HNMe2 adsorbed on bare InP(110), molecularly adsorbed at 0.68 per nm² by rev-vdW-DF2//r²SCAN+rVV10 (remark: the same calculation in r2SCAN+rVV10 missed its lab check) → ΔE_ads (negative means binding) -1.28 eV
5-layer stack of WS2 in AbA CaC BcB CaC AcA stacking, stacking written from the bottom layer up, anion sites capitalized by r²SCAN+rVV10 → separation of the closest atomic planes of layers 1 and 2 (numbered bottom to top) 3.128 Å, separation of the closest atomic planes of layers 2 and 3 (numbered bottom to top) 3.119 Å, separation of the closest atomic planes of layers 3 and 4 (numbered bottom to top) 3.119 Å, separation of the closest atomic planes of layers 4 and 5 (numbered bottom to top) 3.136 Å
amorphous Ga2O3 containing an H_i defect, charge +1 (hydroxyl), O–Ga bond lengths 1.86 and 1.96 Å, H to next O 1.69 Å by r2SCAN (remark: a learned potential made the glass; this method's wavenumbers just missed their lab check) → harmonic O–H stretch wavenumber 3116 1/cm, d(O–H) 0.994 Å, net Bader charge of H 0.63 e
iPrNH2 adsorbed on bare Cu(111), coverage 1.14 per nm², intact by r²SCAN+rVV10 → adsorbate charge state from Bader charge analysis (net charge, electron gain negative) 0.08 e, Δφ upon adsorption -1.26 eV
zinc-blende GaP (F-43m), C on P's site, charge -1, no free-carrier scattering, 1e20 defects/cm³ by r²SCAN + T-matrix and Boltzmann transport (remark: this method missed its lab check on dopants that give free carriers) → lattice thermal conductivity κL at 300 K in the mass-only approximation for defect scattering 97.5 W/mK
a-SiCN:H (39 at.% H, Si36N22C28H54), reaction Si-CH3 + CH3OH → Si-OCH3 + CH4 of one molecule with one Si-CH3 bond, at one 1.87 Å bond picked for a low transition state, with the attacked Si bonded to 2 N and 2 C, and the leaving C to 3 H and 1 Si at angles of 109°, 110° and 114° to the bond, before the molecule comes by r²SCAN+rVV10 (remark: the glass is a bond-switching model) → net charge on the attacked Si by Bader partitioning 2.90 e, QTAIM charge of the leaving C atom -0.70 e
SiO2 layer on Si(001) (model no. 3), Si dangling bond (backed by three Si, a centre of the Pb family) with added Cl near the interface, at a depth of 0.9 Å in the Si from interface 1 by r2SCAN (remark: one site in one model; the site was built around H, so may be tight; a lower structure may be missing; not checked against measurements) → passivation reaction energy ΔEr (products minus reactants, Cl2 molecules as the atom reservoir, EF at mid-gap of Si) -2.67 eV, ΔE_pass (from HCl, 1/2 H2 released, EF at Si midgap, negative if exothermic) -1.70 eV
gas-phase dissociative ionization e⁻ + In(iPr-fmd)2 → In(iPr-fmd) + iPr-fmd⁺ (rearranged) + 2 e⁻, iPr-fmd: N,N'-diisopropylformamidinato by PBE0-D3(BJ)//ωB97X-D3(BJ) (remark: not checked against measurements) → thermodynamic energy threshold E_thr at 0 K 7.19 eV
clean monoclinic HfO2(001), ordered monolayer of the thiol C12H10S (R-SH → RS* + H*, R = biphenyl-4-yl, H* on a surface anion) by r²SCAN+rVV10 on rev-vdW-DF2 geometries (remark: this kind of calculation missed its lab check; at one density or more, includes a rearrangement of the surface) → more stable of the coverages 2.53 and 3.79 by energy per molecule 2.53 molecules/nm²
Si(111), each top Si atom capped by one H, after adsorption of 6.9 H nm⁻², removal of one surface atom as SiH2(g), 1.15 nm² surface cell by RPBE//r²SCAN+rVV10 (remark: not checked against measurements; a rebuilt layer, which a real surface needn't reach; an upper bound) → removal energy at the easiest site found, with any ligands taken from the surface 1.76 eV
the gas-phase reaction SiI → Si + I by a collision-limit estimate on ωB97M(2)//PBE0-D3(BJ) (remark: not checked against measurements) → log10 k∞ (s⁻¹), upper bound, 200 °C -17.6, log10 k∞ (s⁻¹), upper bound, 300 °C -11.9, log10 k∞ (s⁻¹), upper bound, 400 °C -8.0
a free-standing (-111) film of 5 cation layers cut from monoclinic (P21/c) ZrO2, with 1 × (3 O replaced by 2 N) on each face per 44 Å² cell by r²SCAN+rVV10 (remark: not checked against measurements) → E_surf (mean of both faces, relative to the crystal and free NH3 and H2O at 0 K) 3.33 J m-2, total energy referenced to the monoclinic (P21/c) bulk crystal and isolated NH3 and H2O at T = 0 K 921.0 meV per cation, net energy cost per swap of 3 O in the bare film for 2 N, supplied by NH3 with loss of H2O (negative if downhill) 5.436 eV, absolute vacuum-level difference between the two surfaces 0.01 eV, ionisation energy minus that of the adsorbate-free film (taken from the bulk valence band edge, mean of both sides) -0.90 eV
β-Si3N4(0001) (6.0 NH2/nm², 6.0 NH/nm²), C atom (in C5MoO5; bonded to O and Mo; C-O 1.15 Å, C-Mo 1.97 Å) of the adsorbed product of the step Mo(CO)6 → Mo(CO)5* + CO, areal coverage of 0.67 per square nanometer by r²SCAN+rVV10 (remark: the product may have lower forms) → height h above the top non-H atom of the adsorbate-free slab 4.3 Å
the reaction CH3CHCH* → CH3CCH* + H* on W(110) by rev-vdW-DF2 (remark: the saddle is mainly another motion than the bond's breaking) → r(C···H) of the scissile bond in the transition structure 1.24 Å, magnitude of the imaginary vibrational wavenumber at the saddle point, slab kept rigid 89 1/cm, net atomic Bader charges summed over the adsorbate in the transition state -1.09 e, ZPE(TS) − ZPE(reactant state) -0.03 eV
AuCu3-type YIn3, relaxed using the r2SCAN functional by LAK + Boltzmann transport with a constant mean free path (remark: the same calculation in r2SCAN missed its lab check) → Hall carrier density at 295 K from the absolute value of the average Hall coefficient 3.92 ×10²² cm⁻³, Hall mobility per nanometre of carrier mean free path (T = 295 K) 1.37 cm²/(V s)
amorphous oxide of Ga and Zn in the atomic ratio 1:5, Zn atom (bonded to 4 O; 4.00 Å from the defect) at an O vacancy (charge 0; the missing O was bonded to 1 Ga and 3 Zn; nearest metals Zn at 1.3 Å, Zn at 1.6 Å, Zn at 1.8 Å, Ga at 2.3 Å and Zn at 3.3 Å) by LAK on r²SCAN geometries (remark: such values missed their lab check; a learned potential made the glass) → C_Q(⁶⁷Zn) -26.4 MHz
initially bare Pt(111), after adsorbing 7.5 O per nm², removal of one surface atom as Pt(g), 0.80 nm² cell by RPBE//r²SCAN+rVV10 (remark: not checked against measurements; a rebuilt layer, which a real surface needn't reach; an upper bound; r2SCAN+rVV10's magnetism here may be an artefact) → removal energy at the easiest site found, with any ligands taken from the surface 4.84 eV
a-InGaZnO4 obtained at a quenching rate of 3 K ps⁻¹, In atom (bonded to 6 O; to 5 O without the defect; 3.51 Å from the defect) at an O vacancy (charge +2; the missing O was bonded to 2 In, 1 Ga and 1 Zn; nearest metals In at 2.0 Å, Zn at 2.1 Å, Ga at 2.3 Å, In at 2.8 Å and In at 2.8 Å) by r2SCAN (remark: such values missed their lab check, which had only other elements; a learned potential made the glass; includes a lasting rearrangement of the glass) → ¹¹⁵In quadrupole coupling C_Q (eQV_zz/h) 228 MHz, quadrupole asymmetry parameter η 0.24
atomic H adlayer on Si-terminated Mo5Si3(110), surface cell area 1.01 nm² by r²SCAN+rVV10//rev-vdW-DF2 (remark: not checked against measurements) → integral formation energy per adsorbate at 13.9 nm⁻², referred to gaseous H2 -0.23 eV, integral formation energy per adsorbate at 15.9 nm⁻², referred to gaseous H2 -0.19 eV, integral formation energy per adsorbate at 19.9 nm⁻², referred to gaseous H2 -0.12 eV, integral formation energy per adsorbate at 23.9 nm⁻², referred to gaseous H2 -0.04 eV
ZrO2:C (Pca2₁, C on 3.12% of cation sites), σ = 0, one Zr31CO64 SQS supercell, coherent polarization reversal with polar/spacer layer exchange by HSE06 on r²SCAN+rVV10 geometries (remark: not checked against measurements) → polarisation switching barrier 65.0 meV per formula unit
B solute at the (11-22)[1-100] STGB in hcp Ru, interstitial impurity, 1.06 impurity atoms per nm² by r2SCAN → min. B-Ru interatomic distance, d_min 2.09 Å, net atomic charge of the B solute from Bader analysis -0.12 e, segregation-induced normal expansion of the grain boundary, relative to the undecorated boundary 0.04 Å
the reaction CCHCHCCHO* → CHCHCCHO* + C* on Ir(111) by harmonic transition-state theory on rev-vdW-DF2 (remark: this method missed its lab check on barriers) → log10(kf/s⁻¹) at 200 °C 0.0, log10(kf/s⁻¹) at 300 °C 2.3, log10(kf/s⁻¹) at 400 °C 4.0, log10 of the reverse reaction rate per site in s⁻¹ at unit coverages and 300 °C 3.0
hydroxylated (0001) surface of α-Al2O3 at a bridging OH coverage of 15.3 nm⁻², band of the bend of OH bonded to two Al and Hf (mixed with the skeletal bend at CH bonded to two C; the 3rd highest in wavenumber of 3 such; 3 modes per cell) at the reacting site after the step O-H* + Hf(MeCp)2Me(OMe) → O-Hf(MeCp)2(OMe)* + CH4, cell area 1.4 nm² by rev-vdW-DF2 (remark: not checked against measurements; the product may have lower forms) → IIR per cell (E ⊥ surface) 14 km/mol
an O vacancy in amorphous In-Ga-Zn oxide (In:Ga:Zn = 2:1:2), mean over O sites bonded to 1 Ga + 3 Zn by r2SCAN (remark: a learned potential made the glass; not checked against measurements) → E − ⟨E⟩ over O sites at q = +2 -0.23 eV